zircon-type YbVO$_{4}$, (110) surface, thickness t = 9.9 Å by GGA-PBEsol (remark: doubtful) => specific surface energy 0.74 J m⁻²
Sr$_{2}$MgPt$_{2}$Sn$_{3}$ [Cm], (010) surface, thickness t = 4.4 Å by HSE (remark: doubtful: it includes the strain energy of another functional's geometry) => specific surface energy 0.89 J m⁻²
Mg4In5Ga [P4/mmm], (101) surface, 12.8 Å film by DFT-LDA (remark: doubtful: it includes the strain energy of another functional's geometry) => specific surface energy 0.72 J m⁻²
TiPdSi [Pnma], (110) surface, thickness t = 6.4 Å by r²SCAN => specific surface energy 2.19 J m⁻²
SrCa$_{2}$Al [P4/mmm], (110) surface, thickness t = 10.7 Å by SevenNet-0 (machine-learned potential) => specific surface energy 0.25 J m⁻²
Ta$_{2}$MoN$_{3}$ [P$\bar{6}$2m], (10$\bar{1}$1) surface, thickness t = 9.7 Å by r²SCAN+SOC => specific surface energy 2.07 J m⁻²
VRh2Ga [I4/mmm], (100) surface, 5.9 Å film by GGA-PBEsol => specific surface energy 2.54 J m⁻²
AuAg$_{4}$Zn$_{4}$ [I4/mmm], (110) surface, thickness t = 12.4 Å by GGA-PBEsol => specific surface energy 1.09 J m⁻²